First-principles data

| compound | symmetry | system | theory | remark | result |
|---|---|---|---|---|---|
| Al₂AsP | No. 31 | - | DFT (PBE) | - | mean atomic volume 22.2 Å^3/atom |
| TiW | No. 65 | - | WC | - | near-Fermi-level density of states (DOS, window half-width ≈ 0.2 eV) 1.359 states/eV per atom; Fermi velocity averaged over the Fermi surface 4.168 10⁵ m/s |
| TiTaSiGe | Pmmn | +2.4% biaxial strain in the (100) plane | DFT (PBE) | - | near-Fermi-level density of states (DOS, window half-width ≈ 0.2 eV) 0.470 states/eV per atom; E(ε) − E(0) 10.63 meV/atom; mean biaxial stress (tension positive) 4.379 GPa |
| Nb₃O₈W | No. 65 | - | DFT (r2SCAN) | - | d_max from O to its first coordination shell 2.107 Å |
| GeSi3O8 | P2/m | +2% biaxial strain in the (001) plane | DFT (PBE) | - | d_max from Si to its first coordination shell 1.838 Å; (001) out-of-plane strain -1.767 % |
| PdPtNi2 | P4mm | - | DFT (PBE) | - | ρ 13.09 g cm⁻³; average distance from each atom to its closest neighbor 2.541 Å; cell parameter a 2.714 Å; c-axis length 7.217 Å; mean Pd-site bond distance (CN = 12) 2.730 Å |
| luzonite-type As₄GaIn₃ | No. 215 | - | PBE+D3 | - | mean atomic volume 27.7 Å^3/atom |
| ZrSi3O8 | R3m | - | revPBE | - | mean atomic volume 20.6 Å^3/atom |
| ClNbP | No. 187 | - | DFT (r2SCAN) | - | near-Fermi-level density of states (DOS, window half-width ≈ 0.2 eV) 0.453 states/eV per atom |
| B₆Ni₂₀Sn₃ | No. 225 | -3% uniaxial strain along [111] | DFT (PBEsol) | doubtful | magnetic moment 0.00 Bohr magnetons per atom |
| Hf3TiO8 | P2/m | - | DFT (PBE) | - | mean atomic volume 12.3 Å^3/atom |
| BiAlO3 | P63/mmc | - | PET-OMat-S (machine-learned potential) | - | mean atomic volume 13.1 Å^3/atom |